We ran DFT (LDA) on the (101) NiCoSi4 surface [P4/mmm] (12.4-Å-thick slab) and found that its D(E) averaged from about 0.2 eV below to about 0.2 eV above EF is 0.270 states/eV per atom. In experiments on CdS (phase not stated), the ionisation energy is 6.7 eV (single crystal, (110) face, 1x1 surface). When the (110) surface of zinc-blende CdS [F-43m] (6.2 Å film) is calculated with DFT-PBEsol, the E_vac − E_VBM is 5.9 eV. When Ga3PAsSb [Cm] is calculated with PET-OMAD-S (machine-learned potential) (remark: without LO-TO splitting), the highest phonon wavenumber at q = 0 (without LO–TO splitting) is 345 cm^-1. We ran LAK on Au on the Ni site (AuNi) (site 5 of 5) in Ni5Co4Fe3 [Pm] (with 20% gold) and found that its D(E) averaged from about 0.4 eV below to about 0.4 eV above EF is 0.547 states/eV per atom, its spin polarization around the Fermi energy is -51.70 %, its total spin magnetic moment of the cell is 18.54 Bohr magnetons and its maximum atom-resolved spin moment is 3.113 Bohr magnetons. We ran PET-OMat-S (machine-learned potential) on NbTi2CN2 [P-3m1] and found that its formation energy is -1.2 eV atom⁻¹. When NaCsF2 [R-3m] is calculated with DFT-PBE (remark: without LO-TO splitting), the highest phonon wavenumber at q = 0 (without LO–TO splitting) is 254 cm^-1. We ran PET-MAD-S 1.6 (machine-learned potential) on In3AlSc2N6 [C2/m] and found that its bulk modulus K is 207 GPa. We ran DFT-PBEsol on the (11-20) SrRbCO3F surface [P-6m2] (10.5-Å-thick slab) and found that its conduction band minimum below the vacuum level is 1.6 eV. Experiment gives undoped Ge0.8Si0.2 (alloy, Fd-3m) a band gap of 0.86 eV (single crystal). When P substituting for Ge (site 1 of 5) in Ge4Si [I-4m2] (1 in 40) is calculated with DFT (LDA), the computed widest band gap in the vicinity of the Fermi level is 0.247 eV and the computed E_LUMO − E_HOMO is 0.000 eV. We ran DFT-PBE on Al on the Ge site (AlGe) in LT-PtTiGe (on 1 of 8 sublattice sites) and found that its substitution energy E_sub is 0.3 eV. When the (10-10) AlMg surface [R-3m] (9.6-Å-thick slab) is calculated with DFT-PBE, the workfunction is 3.7 eV. We ran DFT-PBEsol on N on the O site (NO) in ilmenite-type LiAsO3 [R-3] (on 1 of 24 sublattice sites) and found that its total spin magnetic moment of the cell is 0.999 Bohr magnetons and its maximum atom-resolved spin moment is 0.565 Bohr magnetons. We ran EAM (force field) on the (0001) NiPt2 surface [P-3m1] (19.4-Å-thick slab) and found that its specific surface energy is 2.5 J m-2. We ran DFT-PBE on Cu on the Ir site (CuIr) (site 5 of 6) in NiIr11 [P-6m2] (with 9.09% copper) and found that its cell parameter a is 2.734 angstrom, its lattice constant c is 26.20 angstrom, its avg. dopant–NN distance (12 neighbors) is 2.701 angstrom and its volume change per atom is -1.153 %. We ran DFT-PBE on the (001) bcc Mo surface (9.5-Å-thick slab) and found that its D(E) averaged from about 0.2 eV below to about 0.2 eV above EF is 0.977 states/eV per atom. We ran DFT-PBE on a neutral native C interstitial (C_i) in TiSiC2 [P3m1] (supercell of 36 atoms) and found that its maximum host-atom displacement Δr_max is 0.498 angstrom.